r2SCAN+D3(BJ)-ATM predicts that Nb<sub>4</sub>N<sub>4</sub>SO<sub>3</sub> (P1) has a harmonic mean of the directional hole effective masses of 0.998 mₑ and an energy relative to the composition-weighted average of NbNO and NbNS in their P21/c forms of 104.2 meV per atom.
r2SCAN+rVV10 gives Tl5Cl2Br3 (C2/m) (remark: doubtful) a harmonic mean of the directional hole effective masses of 0.409 mₑ.
r2SCAN meta-GGA gives BaPtSO6 (P312) a harmonic mean of the directional hole effective masses of 3.003 mₑ.
r2SCAN+D3(BJ)-ATM gives Cs4TeSeS4 (Cm) a harmonic mean of the directional hole effective masses of 6.042 mₑ and a largest normal-mode wavenumber at the simulation cell's Brillouin-zone center of 372.9 cm^-1.
rSCAN predicts that delafossite-type copper tantalum nitride (lattice parameters set to NaTaN<sub>2</sub> values) has a harmonic mean of the directional hole effective masses of 0.936 mₑ.
r2SCAN meta-GGA predicts that Ga<sub>3</sub>AlBAs<sub>5</sub> (R3m) (remark: doubtful: the gap is so narrow that the bands may be inverted) has a harmonic mean of the directional hole effective masses of 0.142 mₑ.
PBEsol+D3 gives ordered InSe<sub>0.5</sub>S<sub>0.5</sub> (R3m) a harmonic mean of the directional hole effective masses of 0.154 mₑ, a polycrystalline shear modulus in the Voigt-Reuss-Hill approximation of 19.24 GPa, a VRH Young's modulus of 49.13 GPa, a second-order elastic constant C<sub>11</sub> of 74.40 GPa and a second-order elastic constant C<sub>12</sub> of 27.20 GPa.
TASK predicts that Ca<sub>2</sub>PdH<sub>4</sub> (I4/mmm) has a harmonic mean of the directional hole effective masses of 0.656 mₑ.
r2SCAN meta-GGA predicts that Sc<sub>2</sub>Hf<sub>2</sub>O<sub>5</sub>Se<sub>2</sub> (I4/mmm) has a harmonic mean of the directional hole effective masses of 0.544 mₑ.
optB88-vdW gives Rb2PdF2Cl2 (Pmm2) (remark: doubtful) a harmonic mean of the directional hole effective masses of 2.224 mₑ.
GAM predicts that CsRbTlInTe<sub>2</sub> (Pm) has a harmonic mean of the directional hole effective masses of 1.161 mₑ.
rVV10 predicts that HfSnS4 (C2/c) has a harmonic mean of the directional hole effective masses of 0.582 mₑ, a polycrystalline shear modulus in the Voigt-Reuss-Hill approximation of 19.89 GPa, a VRH Young's modulus of 50.33 GPa and a Poisson's ratio (Voigt–Reuss–Hill average) of 0.265.
r2SCAN meta-GGA gives InAuI<sub>2</sub> (C2/m) a harmonic mean of the directional hole effective masses of 0.241 mₑ.
TASK predicts that BaGa<sub>2</sub>SiN<sub>4</sub> (I-42m) has a harmonic mean of the directional hole effective masses of 0.877 mₑ.
rev-vdW-DF2 gives N<sub>2</sub>Se<sub>3</sub>O (Cc) a harmonic mean of the directional hole effective masses of 2.766 mₑ.
r2SCAN meta-GGA predicts that SrBiBS4 (C2/m) has a harmonic mean of the directional hole effective masses of 0.645 mₑ and a largest normal-mode wavenumber at the simulation cell's Brillouin-zone center of 903.8 cm^-1.